formula	space group	method	net magnetic moment μ [Bohr magnetons per atom]
Co1 Cu6 Pt1	No. 187	PBEsol+SOC	0.18
Co1 Ir1 Ru1	No. 156	LAK	0.77